First-principles data

* orthorhombic Ca2BiF (space group Cmcm), temperature: 900, bands: hse06, carriers: electrons, doping: 19: AMSET without the carriers' screening of phonons (r2SCAN's bands fitted to HSE06's, with spin-orbit coupling) n-type Seebeck coefficient S (10¹⁹ cm⁻³, 900 K, AMSET) -282 μV K⁻¹, (S²σ)_max (n-type, T = 900 K, AMSET) 3.7 μW/(cm K²), maximum n-type power factor along the best axis at 900 K (AMSET) 5.9 μW/(cm K²), n-type power factor anisotropy at 900 K (AMSET, best-axis peak over worst-axis value at the same doping) 2.8, peak n-type ZT at 900 K with an assumed lattice thermal conductivity 0.26